DFT results

scalar-relativistic PBE0 run on an isolated pair of neutral Te and Bi atoms, lowest electronic state found, head-on collision, by centre-of-mass energy (remark: not checked against measurements; lacks spin-orbit coupling, which matters here) finished: internuclear separation at closest approach for E = 1 eV = 2.114 Å, internuclear separation at closest approach for E = 3 eV = 2.030 Å, internuclear separation at closest approach for E = 10 eV = 1.852 Å, internuclear separation at closest approach for E = 30 eV = 1.614 Å, internuclear separation at closest approach for E = 100 eV = 1.316 Å
DFT-LDA run on orthorhombic Pca2_1 HfO2 with Y and Gd on 3.12% and 3.12% of the cation sites and compensating V_O on 1.56% of the O sites, zero pressure, one Hf30YGdO63 SQS (remark: not checked against measurements) finished: cell parameter a = 5.197 Å, unit-cell dimension along the b axis = 4.993 Å, c lattice parameter = 5.027 Å
ωB97X-D3(BJ) run on gaseous TiO⁺, doublet, cation of: titanium monoxide finished: Hirshfeld charge q(Ti) = 1.29 e, Hirshfeld charge q(O) = -0.29 e, Hirshfeld spin population on the Ti atom = 1.07, Hirshfeld spin population on the O atom = -0.07
optB88-vdW//rev-vdW-DF2 run on bond scission in CH3CH2CH2CH* yielding CH3CH2CH2C* + H* on Si-terminated HfSi(210) (axes chosen so that b < c < a) (remark: not checked against measurements) finished: ΔE_r (each adsorbed species calculated separately) = 0.40 eV
ωB97M(2)//PBE0-D3(BJ) run on the gas-phase reaction Ir(OAc)3 → Ir(OAc)2 + OAc (remark: not checked against measurements) finished: bond-breaking enthalpy at 298 K = 339.8 kJ mol⁻¹
HSE06 hybrid DFT run on complex of Br with a Si dangling bond (back-bond atoms: Ge, O, Si) near the interface of HfO2/SiO2 on Si0.75Ge0.25(001) held at the in-plane lattice constant of Si, interface 1 (upper (001) face of Si0.75Ge0.25 under SiO2), 0.6 Å into Si0.75Ge0.25 (remark: one site in one model) finished: net spin magnetic moment in charge state 0 = 0.00 μ_B, distance from the Br atom to its nearest bonded neighbor, Si, in the 0 charge state = 2.245 Å, IAO charge on the bromine atom (q = 0) = -0.20 e
PBE0-D3(BJ)/SMD//B3LYP-D4 run on reaction of HBr with Ga(OH)2(H2O)–OGa(OH)2(H2O) (model compound for Ga2O3) that cleaves the Ga–O linkage in aqueous solution, 3 additional explicit water molecules, 1 M preassociated etchant, incoming ligand binds to the metal first (remark: this method missed its lab check; the metal has fewer neighbors than in many solids, so may react far more easily than its film; the metal may hold too few waters; ωB97M-V's barriers on metals are below measured ones; forms with a further bridge, which can be much lower, were left out) finished: activation free energy at 25 °C (largest rise from the reactants or any earlier minimum) = 38.6 kJ mol⁻¹, log10 k (Eyring, per bond, k in s⁻¹, 25 °C, 1 M preassociated etchant) = 6.0
RPBE ΔSCF on r2SCAN+rVV10 geometries run on Si-terminated bare CoSi2(111) surface (outermost trilayer Si-Co-Si), surface Co atom (bonded to H and 7 Si; 0.6 Å below the adsorbate-free surface's top heavy atom) beside reacted HBr (split into Br (on Co and Si) and H (on Co)), areal coverage of 0.91 per square nanometer (remark: its lab check passed, but had no case like this; other products may be lower) finished: Co 2p3/2 core-level shift with respect to the substrate line = -0.01 eV
r2SCAN+rVV10 run on w-Al0.67Sc0.33N(0001) capacitor (Mo(110) electrodes, shorted, V = 0), 8 cation planes thick, ordered alloy with zigzag chains of the rarer cation, bcc Mo strained to fit the film, abrupt single-domain model, with 2/3 N added for each outermost cation at its top interface, polarized away from the top interface, planes counted from the interface that the polarization points away from (remark: not checked against measurements; an electrode reconstructed) finished: layer-averaged cation Bader charge (cation layer 7) = 2.22 e, layer-averaged cation Bader charge (cation layer 8) = 2.05 e
r2SCAN + T-matrix and Boltzmann transport run on C (space group Fd-3m), interstitial Mo, neutral (remark: this method missed its lab check) finished: lattice contribution to the thermal conductivity at 300 K with 1 × 10¹⁷ defects per cm³ = 2310 W/m·K, k_L (300 K, defect conc. 1e18 cm⁻³) = 2080 W/m·K, 300 K lattice thermal conductivity at a defect density of 1E19 cm-3 = 1290 W/m·K, κ_ph (T = 300 K, N_def = 1 × 10²⁰ cm⁻³) = 402 W/m·K
a mean-field microkinetic model on RPBE//rev-vdW-DF2 (worse than guessing on published processes) run on Cp2MoH2/purge/N2O/purge sequence for thermal ALD of Mo on Mo(110), doses: 10 Pa for 2 s then 100 Pa for 10 s, with 5 s purges (remark: this model missed its lab check; the model has no sink for the precursor's carbon, so any that stays limits growth; saturation is unsure, as dense layers rebuild the surface; self-limited growth) finished: net Mo GPC at 300 °C = 1.3 atoms/nm², net Mo GPC at 400 °C = 1.3 atoms/nm²
HSE06 hybrid DFT run on wurtzite BeO (space group P63mc), Hf on Be's site finished: ZPL (h⁺ capture at q = +1) = 5.60 eV, relaxation energy for hole capture in charge state +1 = 1.14 eV, avg. phonon energy (h⁺ capture at q = +1) = 103 meV, lower-bound Huang-Rhys factor for capture of a hole by the defect with charge +1 = 11.1, classical energy barrier for hole capture by multiphonon emission at charge +1 = 4.36 eV, free-to-bound emission peak (radiative hole capture, initial q = +1) = 4.46 eV
DD-PBE0 on HSE06 geometries run on aluminum nitride, H–vacancy complex (H_i–V_N), charge +1, spin 1/2, about C1 symmetry, nucleus: Al with 3 N at 1.85 to 1.89 Å, with the most spin (remark: this charge is never the stable one; the isotropic part lacks core polarization) finished: isotropic hyperfine parameter a for ²⁷Al = 240 MHz, b(²⁷Al) = (A_∥ − A_iso)/2 = 22.6 MHz
DD-RSH-CAM run on tetragonal zirconia, N-for-O substitution (N_O) (remark: this method missed its lab check) finished: transition level ε(+2/+1) measured from the VBM = 2.97 eV, transition level ε(+2/+1) measured down from the CBM = 3.70 eV, transition level ε(+1/-1) measured from the VBM = 3.10 eV, transition level ε(+1/-1) measured down from the CBM = 3.57 eV
LAK on r2SCAN geometries run on low-density amorphous structure of InGaZnO4 at 4.75 grams per cubic centimetre, Zn atom (neighbours O at 1.92, 1.97, 2.00 and 2.00 Å; nearest metal Zn at 3.17 Å; 3.14 Å from the defect) at an O vacancy holding one H (charge 0; as H on metal; the missing O was bonded to 2 In and 1 Ga; nearest metals Ga at 1.8 Å, In at 2.0 Å, In at 3.0 Å, Zn at 3.1 Å and In at 3.8 Å) (remark: a learned potential made the glass; this form is never the stable one in HSE06) finished: s contribution to the local spin moment in the PAW sphere = 0.001 electrons, p component of the local spin magnetization in the PAW sphere = 0.002 electrons, l = 2 spin population in the atom's PAW augmentation sphere = 0.004 electrons
RPBE on rescaled r2SCAN geometries run on cubic aluminum (space group #225), freestanding (100) thin film (t = 1.2 nm), [011] transport, 6 ML slab, 300 K (remark: not checked against measurements) finished: Sharvin conductance per width G_Sh/W at a Fermi-level offset of -0.2 eV = 20.3 G₀/nm, Sharvin conductance per width G_Sh/W at a Fermi-level offset of -0.1 eV = 20.9 G₀/nm, Sharvin conductance per width G_Sh/W at a Fermi-level offset of +0.1 eV = 22.5 G₀/nm, Sharvin conductance per width G_Sh/W at a Fermi-level offset of +0.2 eV = 22.9 G₀/nm